Computed values

Within PBEsol ΔSCF on r2SCAN geometries, a Nb–In defect pair (Nb_{Sn}–In_{Sn}) in rutile stannic oxide (charge 0, atom: Nb with 6 O at 1.91 to 2.05 Å, part of the defect) (remark: such values missed their lab check, which had only other elements; less sure, as charge may have moved towards the hole) is found to have a core-level Nb 3d binding-energy shift (relative to Nb on Sn's site at charge +1) of -0.56 eV.